compound, system, theory, remark, result
a free-standing (211) film of 5 cation layers cut from antipolar orthorhombic (Pbca) Hf0.5Zr0.5O2, "indexed on a 10.0 × 5.2 × 5.1 Å cell, Hf and Zr in alternate planes, with 4 × (O replaced by 2 F) on each face per 90 Å² cell", r2SCAN+rVV10, not checked against measurements; the k-mesh can miss a band edge, "electron affinity (from the bulk band edge, face with the higher vacuum level) 3.86 eV; electron affinity (from the bulk band edge, face with the lower vacuum level) 3.79 eV"
free-standing (101) slab of polar orthorhombic (Pca21) ZrO₂ with 7 cation layers, "polar axis ∥ c, adsorbate-free", one-shot HSE06 on r2SCAN+rVV10 orbitals and geometries, not checked against measurements; it may have no barrier to the lower form; only metastable; the k-mesh can miss a band edge, "electron affinity (from the bulk band edge, polarization's positive face) 0.71 eV"